Compound & Space group & Theory & Result \\
\hline
NbOBr$_{2}$ & C2, monoclinic & r2SCAN+rVV10 & rms displacement at 298 K (Nb, a) 0.101 Å; rms displacement at 298 K (Nb, b) 0.065 Å; rms displacement at 298 K (Nb, c) 0.087 Å; rms displacement at 298 K (O, a) 0.134 Å; rms displacement at 298 K (O, b) 0.068 Å; rms displacement at 298 K (O, c) 0.118 Å \\
KAlF$_{4}$ & P2$_{1}$/m, monoclinic & DFT (r2SCAN) & rms displacement at 298 K (K, a) 0.143 Å; rms displacement at 298 K (K, b) 0.108 Å; rms displacement at 298 K (K, c) 0.119 Å; rms displacement at 298 K (Al, a) 0.090 Å; rms displacement at 298 K (Al, b) 0.069 Å; rms displacement at 298 K (Al, c) 0.078 Å \\
La(CN$_{2}$)Cl & P2$_{1}$/m, monoclinic & DFT (r2SCAN) & rms displacement at 298 K (N, a) 0.076 Å; rms displacement at 298 K (N, b) 0.099 Å; rms displacement at 298 K (N, c) 0.105 Å; rms displacement at 298 K (Cl, a) 0.101 Å; rms displacement at 298 K (Cl, b) 0.103 Å; rms displacement at 298 K (Cl, c) 0.098 Å \\
SnV3O8 & P1 & r2SCAN+U & rms displacement at 298 K (Sn, a) 0.057 Å; rms displacement at 298 K (Sn, b) 0.055 Å; rms displacement at 298 K (Sn, c) 0.057 Å; rms displacement at 298 K (V, a) 0.059 Å; rms displacement at 298 K (V, b) 0.055 Å; rms displacement at 298 K (V, c) 0.059 Å \\
Li2AlO(BO3) & P21/c & DFT (r2SCAN) & rms displacement at 298 K (Li, a) 0.117 Å; rms displacement at 298 K (Li, b) 0.107 Å; rms displacement at 298 K (Li, c) 0.113 Å; rms displacement at 298 K (Al, a) 0.083 Å; rms displacement at 298 K (Al, b) 0.070 Å; rms displacement at 298 K (Al, c) 0.075 Å \\
BaSrLaBiO$_{6}$ & Pc, monoclinic & DFT (r2SCAN) & rms displacement at 298 K (Ba, a) 0.094 Å; rms displacement at 298 K (Ba, b) 0.092 Å; rms displacement at 298 K (Ba, c) 0.096 Å; rms displacement at 298 K (Sr, a) 0.082 Å; rms displacement at 298 K (Sr, b) 0.077 Å; rms displacement at 298 K (Sr, c) 0.086 Å \\
Ba$_{4}$OCl$_{6}$ & P6$_{3}$mc, hexagonal & r2SCAN+rVV10 & rms displacement at 298 K (Ba, c) 0.129 Å; rms displacement at 298 K (Ba, perpendicular to c) 0.117 Å; rms displacement at 298 K (O, c) 0.125 Å; rms displacement at 298 K (O, perpendicular to c) 0.111 Å; rms displacement at 298 K (Cl, c) 0.152 Å; rms displacement at 298 K (Cl, perpendicular to c) 0.139 Å \\
Al₂BiSe₄ & P4/nnc & r2SCAN+rVV10 & rms displacement at 298 K (Bi, c) 0.109 Å; rms displacement at 298 K (Bi, perpendicular to c) 0.117 Å; rms displacement at 298 K (Al, c) 0.088 Å; rms displacement at 298 K (Al, perpendicular to c) 0.118 Å; rms displacement at 298 K (Se, c) 0.102 Å; rms displacement at 298 K (Se, perpendicular to c) 0.112 Å \\